First-principles data

Compound	Space group	System	Theory	Remark	Result
InBi	P4/nmm, #129	(110)-plane biaxial strain: +0.8%	DFT (r2SCAN)	-	energy relative to the unstrained cell 0.571 meV/atom; mean in-plane stress, positive in tension 0.350 GPa
NbVRu3Si2	R3m	+2% biaxial strain in the (0001) plane	DFT (r2SCAN)	doubtful	energy relative to the unstrained cell 14.98 meV/atom
Sn4SiCGe4	P1, #1	+1% (001) biaxial strain, out-of-plane dimension fixed	GFN1-xTB (tight binding)	-	energy relative to the unstrained cell 2.551 meV/atom; mean in-plane stress, positive in tension 1.732 GPa
MgWN2	P6_3/mmc, #194	(0001)-plane biaxial strain: +1%	MACE-MPA-0 (machine-learned potential)	-	energy relative to the unstrained cell 2.574 meV/atom; mean in-plane stress, positive in tension 4.042 GPa
W2CrSe4Te2	P3m1, #156	(0001)-plane biaxial strain: +0.75%	rev-vdW-DF2	-	energy relative to the unstrained cell 1.435 meV/atom; mean in-plane stress, positive in tension 1.410 GPa
D022 VPt3	I4/mmm, #139	(100)-plane biaxial strain: -0.75%	MACE-MPA-0 (machine-learned potential)	-	energy relative to the unstrained cell 1.799 meV/atom; mean in-plane stress, positive in tension -2.615 GPa
MgZnCo4S8	F-43m	-3% biaxial strain in the (111) plane	DFT (r2SCAN)	-	energy relative to the unstrained cell 21.40 meV/atom; mean in-plane stress, positive in tension -7.130 GPa
UCu2P2O10	C2/m, #12	(010)-plane biaxial strain: +1%	SevenNet-0 (machine-learned potential)	-	energy relative to the unstrained cell 0.874 meV/atom; mean in-plane stress, positive in tension 1.016 GPa
In6PAs5	C222, #21	(100)-plane biaxial strain: +1%	DFT (PBEsol)	-	energy relative to the unstrained cell 1.023 meV/atom; mean in-plane stress, positive in tension 0.722 GPa
C4H8N2O4	C2/m	+1.2% shear strain between [100] and [010]	r2SCAN+D3(BJ)	-	energy relative to the unstrained cell 0.046 meV/atom; shear stress 0.136 GPa
C6H8B2O4	P-1	-1.2% biaxial strain in the (010) plane	rVV10	-	energy relative to the unstrained cell 0.284 meV/atom; mean in-plane stress, positive in tension -0.456 GPa
In3Al2P2N2As	Pm, #6	[001] axis strained by +3%, remaining dimensions unchanged	DFT (r2SCAN)	-	energy relative to the unstrained cell 9.222 meV/atom; uniaxial stress, positive in tension 5.072 GPa